First-principles data

Task: estimate the DFT-LDA result for Co2Al2SiGe (space group Imma) (remark: doubtful: it includes the strain energy of another functional's geometry).
Answer: energy relative to the composition-weighted average of CoAlGe and CoAlSi in their P4/nmm forms 4.656 meV/atom

Q: What does DFT (r2SCAN) give for Co<sub>4</sub>Al<sub>4</sub>SiGe<sub>3</sub> (space group #107) (remark: doubtful: the cells may be in different spin or electronic states, so their differences needn't come from the stated change)?
A: The energy relative to the composition-weighted average of CoAlGe and CoAlSi in their P4/nmm forms is -2.318 meV/atom.